{"compound": "4H-SiC", "space_group": "P6_3mc, No. 186", "system": "C-site Be, 4H polytype, charge +3, spin 1/2, on the quasi-cubic site of C, about C1 symmetry, nucleus: C with 4 Si at 1.85 to 1.89 Å, 1.85 Å from the atom with the most spin", "method": "r²SCAN on HSE06 geometries", "remark": "in a test radical the isotropic part was over 25% off the all-electron value", "¹³C isotropic hyperfine parameter a_iso [MHz]": 23.0, "dipolar ¹³C hyperfine coupling constant T (A∥ = a_iso + 2T) [MHz]": 4.21}
{"compound": "C", "space_group": "Fd-3m", "system": "As on C's site next to interstitial C, charge +2, spin 1/2, about Cs symmetry, nucleus: C with 3 C at 1.31 to 1.40 Å, part of the defect, 1.31 Å from the atom with the most spin", "method": "HSE06", "¹³C isotropic hyperfine parameter a_iso [MHz]": -24.4, "dipolar ¹³C hyperfine coupling constant T (A∥ = a_iso + 2T) [MHz]": -2.41, "integrated spin magnetization in the atom's Voronoi volume [electrons]": 0.001, "PAW-sphere s spin population of the atom [electrons]": -0.003, "net p-electron spin within the atom's projector augmented-wave sphere [electrons]": -0.010}